{"compound": "adsorbate-free Co(0001)", "system": "surface Co atom (bonded to H and 9 Co, and to B of the adsorbate; 0.1 Å above the adsorbate-free surface's top heavy atom; one of 2 alike) beside the adsorbed product of the step BH3 → BH2* + H*, adsorbed at an areal density of 1.19/nm²", "method": "PBEsol ΔSCF on r²SCAN+rVV10 geometries", "remark": "its lab check passed, but had no case like this; its calibration, in a metal, may not carry over; the product may have lower forms; about the mean of a spin-split line", "Co 2p3/2 binding energy (referenced to the Fermi level, calibrated to one measured line) [eV]": 778.23}
{"compound": "bare CoSi2(111), ending in a Si-Co-Si trilayer", "system": "surface Co atom (bonded to 7 Si, and to Ti of the adsorbate; 0.7 Å below the adsorbate-free surface's top heavy atom) beside intact adsorbed Ti(OMe)4, coverage 0.91 per nm²", "method": "RPBE ΔSCF on r²SCAN+rVV10 geometries", "remark": "its lab check passed, but had no case like this; its calibration, in a metal, may not carry over", "Co 2p3/2 binding energy (referenced to the Fermi level, calibrated to one measured line) [eV]": 778.88}